Simulation summary

| Compound | Space group | Case | Functional | Remark | Result |
|---|---|---|---|---|---|
| monoclinic HfO$_{2}$(001) with a bridging hydroxyl coverage of 7.6 OH/nm² | - | reaction O-Hf(C5H5)(NMe2)2* + H2O → O-Hf(C5H5)(NMe2)(OH)* + HNMe2 (co-reactant's ligand exchange; following O-H* + HfCp(NMe2)3 → O-Hf(C5H5)(NMe2)2* + HNMe2; the grafted Hf is bonded to two O and one OH of the surface), 1.06 nm² supercell | transition-state theory on ωB97M-V//r²SCAN+rVV10 | r2SCAN+rVV10 missed its lab check on barriers; a higher saddle may lie on the way; the barrier may be largely the molecule's release from another site | log10 of the surface reaction rate constant in s⁻¹, starting from the adsorbed state, at 400 °C 6.1 |
| loss of one H atom from adsorbed SiH$_{2}$F to the Ru(0001) surface, leaving SiHF* and H* | - | - | RPBE//rev-vdW-DF2 | - | barrier height from the adsorbed reactant to the transition state 0.02 eV |
| gas-phase dissociative electron attachment e⁻ + Ta(NtBu)(NH2)3 → Ta(NtBu)(NH2)2 + NH2⁻ | - | - | r²SCAN-D4//ωB97X-D3(BJ) | not checked against measurements | reaction threshold energy from thermochemistry at 0 K 3.74 eV |
| P21/c monoclinic HfO$_{2}$ with 6.25% Gd and 3.12% Ce cation-site substitution and 1.56% compensating O-site vacancies | - | cell and ions relaxed to zero stress, single Hf$_{29}$Gd$_{2}$CeO$_{63}$ SQS cell | DFT (r2SCAN) | not checked against measurements | shortest pseudocubic lattice parameter 5.147 Å; second-longest pseudocubic lattice parameter 5.212 Å; pseudocubic long-axis length 5.314 Å |
| sapphire (alumina) | - | Gd$_{\mathrm{Al}}$, neutral, defect concentration 1 × 10²⁰ cm⁻³ | PBEsol (partly with r²SCAN force constants) + T-matrix and Boltzmann transport | the same calculation in r2SCAN missed its lab check | average defect scattering rate of 2 THz phonons from the force-constant difference alone 0.87 ns⁻¹; average defect scattering rate of 3 THz phonons from the force-constant difference alone 5.4 ns⁻¹; average defect scattering rate of 4 THz phonons from the force-constant difference alone 26 ns⁻¹; average defect scattering rate of 6 THz phonons from the force-constant difference alone 180 ns⁻¹; average defect scattering rate of 8 THz phonons from the force-constant difference alone 160 ns⁻¹; average defect scattering rate of 12 THz phonons from the force-constant difference alone 160 ns⁻¹ |
| reduced-density amorphous InGaZnO$_{4}$ (ρ = 5.24 g cm⁻³) | - | O atom (bonded to 1 In, 1 Ga and 1 Zn at 1.85 to 2.08 Å), non-defective cell, melt-quench realization 8 | LAK on r²SCAN geometries | such values missed their lab check; a learned potential made the glass | ¹⁷O NMR quadrupolar coupling parameter C_Q 4.51 MHz |
| gaseous SeS | - | name: selenium monosulfide | ωB97M-V//ωB97X-D3(BJ) | - | ground-state multiplicity 3 |
| gaseous hafnium tetrabromide (HfBr4) | - | Hf atom (bonded to 4 Br), gas phase, single molecule | r²SCAN+rVV10 | - | Hf–Br bond length 2.45 Å |
| ReF$_{5}$···SiH$_{3}$F product complex formed by gas-phase abstraction from ReF$_{6}$ by SiH$_{3}$ | - | triplet spin state | r²SCAN-D4//ωB97X-D3(BJ) | not checked against measurements; strong spin-orbit coupling is left out | 298 K enthalpy referenced to the isolated reactants -259.2 kJ/mol |
| Σ21 (111) twist grain boundary in fcc Ir | - | - | PBEsol + Landauer transport | the same calculation in r2SCAN missed its lab check | specific resistance (resistance × area) 0.432 fΩ m²; average reflection probability R 45.3 %; G/A (Landauer) 1.048 ×10¹⁵ S/m² |
| diamond cubic silicon | Fd-3m | (N$_{\mathrm{Si}}$–S$_{\mathrm{Si}}$) defect complex, charge +1, atom: S with 3 Si at 2.31 Å, part of the defect | r²SCAN ΔSCF | such values missed their lab check, which had only other elements; one k-point can split like atoms by about 0.3 eV; less sure, as charge may have moved towards the hole | S 2p core-level binding energy shift relative to substitutional S on the Si site in charge state 0 0.51 eV; final-state contribution to the S 2p core-level shift relative to S on the Si site in charge state 0 0.42 eV |
| gas-phase dissociative electron attachment e⁻ + MoCl2(OEt) → MoCl2⁻ + OEt | - | - | CCSD(T)//ωB97X-D3(BJ) | not checked against measurements; a structure keeps a stray imaginary mode | reaction threshold energy from thermochemistry at 0 K 1.53 eV |
| hydroxylated bixbyite In2O3(111), with 3.4 bridging OH per nm², after adsorbing 3.4 HCl per nm² | - | removal of one surface atom as H2O(g), 1.78 nm² cell | HSE06//r²SCAN+rVV10 | not checked against measurements; a rebuilt layer, which a real surface needn't reach; an upper bound | energy of removal at the most favourable site found, using surface ligands where any are needed 0.69 eV |
| amorphous In-Ga oxide (In:Ga = 1:1) | - | O atom (bonded to 3 In and 1 Ga; 2.66 Å from the defect) at an O vacancy (charge +2; the missing O was bonded to 3 In; nearest metals In at 1.9 Å, In at 2.3 Å, In at 2.4 Å, In at 3.1 Å and Ga at 3.2 Å) | DFT (r2SCAN) | not checked against measurements; a learned potential made the glass; without the cell's charged background, about 0.2 eV higher per unit of positive charge; with the core hole its sign may differ | initial-state O 1s core-level shift (CLS) from the mean O binding energy in the defect-free film 0.55 eV; change in the atom's initial-state O 1s binding energy on introducing the defect 0.14 eV |
| gas-phase reaction B(tBu)3 → BH(tBu)2 + Me2C=CH2 | - | - | PBE0-D3(BJ) | - | absolute value of the TS imaginary frequency 430 cm^-1; r‡(C···H), breaking 1.756 Å; r‡(B···C), breaking 1.970 Å; interatomic distance between boron and hydrogen in the transition state, for the bond that forms 1.240 Å |
| SiO$_{2}$ film on the Si(110) substrate | - | O atom (bonded to 2 Si at 1.62 to 1.66 Å with an angle of 142°; 3.3 Å from the defect's centre; 0.9 Å into the amorphous SiO2 from the interface) at a Si dangling bond (backed by three Si, a centre of the Pb family) (charge 0; spin moment 1 μB; 0.8 Å into the Si from the interface) in a stack | hybrid DFT (HSE06) | one small model of the interface | ground-state IAO charge of O -0.90 e |